Computed values

| Formula | Symmetry | Case | Method | Remark | Result |
|---|---|---|---|---|---|
| amorphous In-Zn mixed oxide with a molar In-to-Zn ratio of 1:1 | - | metal with a share of the trapped electrons at interstitial H (charge -1; with two electrons trapped on metals) | LAK ΔSCF on r2SCAN geometries | not checked against measurements; a learned potential made the glass; without the cell's charged background, about 0.2 eV higher per unit of positive charge; most sites may ionize in a larger cell; some sites aren't minima in HSE06; most sites include a lasting rearrangement of the glass; most sites are probably less stable than at charge +1 | core-level In 3d binding-energy shift (relative to its element's mean in the defect-free film, mean over 38 sites where that is In) -0.41 eV; core-level In 3d binding-energy shift (relative to its element's mean in the defect-free film, lowest of 38 sites where that is In) -1.06 eV; core-level In 3d binding-energy shift (relative to its element's mean in the defect-free film, highest of 38 sites where that is In) 0.04 eV; core-level In 3d binding-energy shift (relative to its element's mean in the defect-free film, mean over the 12 sites where it's bonded to 3 O) -0.45 eV; core-level In 3d binding-energy shift (relative to its element's mean in the defect-free film, mean over the 19 sites where it's bonded to 4 O) -0.39 eV; core-level In 3d binding-energy shift (relative to its element's mean in the defect-free film, mean over the 7 sites where it's bonded to 5 O) -0.38 eV |
| amorphous In-Ga mixed oxide with a molar In-to-Ga ratio of 3:1 | - | In atom (with a share of the trapped electrons; neighbours O at 2.15, 2.23 and 2.44 Å; H at 1.99 Å; nearest metal In at 2.95 Å; 1.55 Å from the defect) at an O vacancy with one H 2.6 Å away (charge -1; as H on metal; the missing O was bonded to 3 In; the metals nearest to the vacant site are In at 1.6 Å, In at 2.2 Å, In at 2.5 Å, In at 2.8 Å and Ga at 3.0 Å) | LAK ΔSCF on r2SCAN geometries | not checked against measurements; a learned potential made the glass; it may ionize in a larger cell; metals trap two of the electrons, and in HSE06 such forms are almost never as stable as charge +1; without the cell's charged background, about 0.2 eV higher per unit of positive charge | core-level In 3d binding-energy shift (relative to its element's mean in the defect-free film) -0.15 eV |
| otherwise clean InP(110) | - | reaction Ga(C2H5)2* → GaC2H5* + H* + C2H4(g) (β-hydride elimination; the group's β H atom goes to a surface In atom that is bonded to its site) at two bonded surface atoms (In-H and P-Ga(C2H5)2), 1.47 nm² cell | ωB97M-V//r2SCAN+rVV10 | not checked against measurements | activation barrier (largest rise from a minimum to a saddle) 1.95 eV; reverse barrier (from the adsorbed products) 0.29 eV; overall barrier (largest rise from any state to a later one, desorption included) 2.02 eV |
| transition state of the gas-phase protolysis MoCp2Cl2 + N2H4 → Mo(NH2NH)Cp2Cl + HCl | - | singlet path, step 1 of 2 | ωB97X-D3(BJ) | - | Mo-Cl distance (bond that the reaction breaks) 3.04 Å; Mo-Cl Mayer bond order (bond that the reaction breaks) 0.46; H-N distance (bond that the reaction breaks) 1.01 Å; H-N Mayer bond order (bond that the reaction breaks) 0.96; Mo-N distance (bond that the reaction forms) 2.95 Å; Mo-N Mayer bond order (bond that the reaction forms) 0.20 |
| regular Si-O bond near the interface of HfO2/nitrided SiO2 on Si(001) | - | 1.4 Å into the amorphous SiO2 from interface 2, the first interface of SiO2 with HfO2, total charge 0, reaction: Si-O + H2O → Si-OH + H-O | r2SCAN+rVV10 + transition-state theory with a kT/h prefactor | one path at one site in one model; not checked against measurements | log10 of the zero-point-corrected reverse rate per second (at 125 °C) 7.5; log10 of the zero-point-corrected reverse rate per second (at 400 °C) 9.9 |
| the reaction H2* → 2 H* on Si-terminated NiSi2(111) precovered with 7.8 Cl per nm² | - | 1.15 nm² cell | r2SCAN+rVV10//rev-vdW-DF2 | the same calculation in rev-vdW-DF2 missed its lab check on clean surfaces' barriers; a stray imaginary mode, so a lower structure may lie near; DFT didn't follow the whole path; it binds differently on the clean surface | energy of the transition state less that on the clean surface, both relative to the gas 0.31 eV |
| Pt | Fm-3m | free-standing 1.13 nm thick (111) film, 5 atomic layers, with 7.5 O atoms/nm² adsorbed in an ordered layer on the top face | r2SCAN on rescaled PBEsol geometries | - | density of states at the Fermi level (per atom of the conductor) 1.59 states/(eV atom) |
| Al3 Sc1 | Pm$\bar{3}$m, cubic | randomly distributed substitutional P on Al sites, 12.0 per 100 lattice sites, or 16% of the Al sites | r2SCAN on PBEsol geometries | - | rough share of the projected density of states at the Fermi level (on Sc) 59 %; rough share of the projected density of states at the Fermi level (on Al) 30 %; rough share of the projected density of states at the Fermi level (on P) 11 % |
| bond scission in adsorbed CH$_{3}$C(CH$_{3}$)N yielding CH$_{3}$C(CH$_{2}$)N* + H* on the Ni/Si termination of NiSi(010) (Miller indices for b < a < c) | - | - | optB88-vdW//rev-vdW-DF2 | the same calculation in rev-vdW-DF2 missed its lab check | activation barrier from the adsorbed reactant 0.79 eV |
| Mo_4 on Si(111):CH$_{3}$, one CH$_{3}$ per outermost Si atom | - | - | r2SCAN+rVV10 | this method missed its lab check; reactions weren't searched for, so a lower one may exist | energy of a form that breaks surface bonds, relative to the lowest intact form -5.39 eV |
| CH$_{3}$CH$_{2}$OH* → CH$_{3}$CHOH* + H* on Mo(110) precovered with 10.7 CO/nm² | - | 1.12 nm² cell | harmonic transition-state theory on r2SCAN+rVV10//rev-vdW-DF2 | the same calculation in rev-vdW-DF2 missed its lab check on clean surfaces' barriers | log10 of the forward rate constant in s⁻¹ (200 °C) 3.0; log10 of the forward rate constant in s⁻¹ (300 °C) 4.7; log10 of the forward rate constant in s⁻¹ (400 °C) 5.8; log10 of the reaction probability per collision from the gas (300 °C, if the layer doesn't block it) -7.7 |
| N_O defect near the interface between amorphous HfO$_{2}$ and the amorphous In$_{2}$O$_{3}$ beneath it | - | 0.6 Å into the amorphous In2O3 from interface 1 | TASK | one site in one model; a metastable level in HSE06; the glass itself may hold the carrier; includes a wider rearrangement of the stack; a lower state of another sort isn't counted; the same calculation in HSE06 missed its lab check | transition level above valence band of amorphous In2O3 (+5/+4) 1.49 eV |
| gaseous ZrF(OH) | - | name: fluoro(hydroxo)zirconium | G0W0@ωB97X-D3(BJ)//ωB97X-D3(BJ) | not checked against measurements; a ground state's spin is unsure | binding energy of occupied level 7 (counted from the highest, with levels of like energy grouped) 29.9 eV; binding energy of occupied level 8 (counted from the highest, with levels of like energy grouped) 34.0 eV; binding energy of occupied level 9 (counted from the highest, with levels of like energy grouped) 36.5 eV; binding energy of occupied level 10 (counted from the highest, with levels of like energy grouped) 37.7 eV; binding energy of occupied level 11 (counted from the highest, with levels of like energy grouped) 38.3 eV |
| O dangling bond (backed by one Si) with added CH3 near the interface of SiO2 on the polar faces of 4H-SiC | - | 3.3 Å into the amorphous SiO2 from interface 1, the Si face, (0001), of 4H-SiC against SiO2 | hybrid DFT (HSE06) | one site in one model; this method missed its lab check | isotropic C-13 hyperfine coupling of the atom with the most spin (charge state +1) 93.2 MHz |
| Ru1 Ti1 | Pm$\bar{3}$m, cubic | Y diffusion by exchange with a vacancy, starting from Y on Ru's site and a vacancy of Ru, whose lowest pair has Y moved to Ti's site, rich limits set by the pure elements or spontaneous vacancies, ignoring other compounds | DFT (r2SCAN) | this method missed its lab check; a structure wasn't relaxed in its final electronic state; may not be converged with the cell's size; an upper bound; diffusion in real samples may be far faster | activation energy of diffusion with equilibrium vacancies (Ru-rich) 6.05 eV; activation energy of diffusion with equilibrium vacancies (Ti-rich) 4.35 eV |
| V_Si–H complex near the interface of HfO$_{2}$ on Si(001) | - | 3.1 Å into the Si from interface 1, the upper (001) face of Si against HfO2 | DFT (r2SCAN) | one site in one model; the passivant doesn't stay bonded at the defect; its rebonding leaves an atom further out short of a bond; its depth differs with its charge; this method missed its lab check | O-H bond length (charge state +3) 0.966 Å; harmonic O-H stretch wavenumber (charge state +3) 3726 cm-1; anharmonic O-H stretch wavenumber (charge state +3) 3540 cm-1; harmonic O-D stretch wavenumber (charge state +3) 2712 cm-1; anharmonic O-D stretch wavenumber (charge state +3) 2613 cm-1 |